transition state of the gas-phase ligand exchange Rh(MeCp)(chd) + Al(CH3)3 → Rh(CH3)(chd) + Al(MeCp)(CH3)2, singlet path, step 1 of 2; chd: 1,3-cyclohexadiene
functional: ωB97X-D3(BJ)
length of the Rh–C bond that is cleaved in the reaction: 2.20 Å
rhodium-carbon bond order from Mayer analysis for the bond that the reaction breaks: 1.19
length of the Al–C bond that is cleaved in the reaction: 2.01 Å
aluminum-carbon bond order from Mayer analysis for the bond that the reaction breaks: 0.92
Rh–C distance (bond formed in the reaction): 2.72 Å
Mayer bond order of the new Rh–C bond made by the reaction: 0.17

Hf₀.₅Zr₀.₅O₂:Sn (Pca2₁, Sn on 6.25% of cation sites), (001)-oriented film at 0% epitaxial strain, biaxial, one Hf₁₅Zr₁₅Sn₂O₆₄ special quasirandom structure, uniform switching through the Pbcm phase, oxygen ions passing through the cation planes
functional: HSE06 on r2SCAN+rVV10 geometries
calculated E_gap (at the transition state): 5.44 eV

vacuum-separated ZrO₂ (010) slab containing 6 cation planes and constructed from the non-centrosymmetric orthorhombic structure (space group Pca2_1), polar axis along c, 2×1 cell, no passivation, 2 Zr replaced by Gd with 1 vacant O site(s) per 54 Å² cell, dopants in the middle layers
functional: one-shot HSE06 on r2SCAN+rVV10 orbitals and geometries
remark: not checked against measurements; the doped film is only metastable; the k-mesh can miss a band edge; 4f levels left out
ionisation potential referenced to the higher of the two faces' vacuum levels: 8.76 eV
IP (surface with the lower vacuum level): 8.65 eV
χ (face with higher E_vac): 3.99 eV
E_vac − E_CBM on the side where the vacuum level is lower: 3.88 eV
calculated E_gap (counting any surface states): 4.77 eV

bare MgO(100), F atom (bonded to C; F-C 1.37 Å; one of 3 alike) of intact adsorbed hexafluoroacetylacetone (enol), coverage 0.71 per nm²
functional: PBEsol ΔSCF on r2SCAN+rVV10 geometries
remark: not checked against measurements; at best metastable, as a reacted form is lower; a bond of the surface opens
F 1s chemical shift relative to F bonded to C in gas-phase Hhfac, mean over 3 alike atoms: -2.36 eV